At the DFT (PBEsol) level, orthorhombic CuAu2 (space group Pnma, No. 62) shows an average volume per atom of 15 Å^3/atom.
At the hybrid DFT (HSE06) level, the (110) surface of YMoN3 (space group P21/m) (6.0 Å film) shows a calculated band gap of 2.6 eV.
At the HISS level, the (11-20) surface of hexagonal PdBaAs (space group P-6m2, No. 187) (10.8 Å film) shows a work function of 3.4 eV.
According to TM, a Sb-for-Ta substitution (Sb_Ta) in C15 V2Ta (1 in 8) has an electronic density of states near the Fermi level (within about 0.4 eV) of 1.215 states/eV per atom.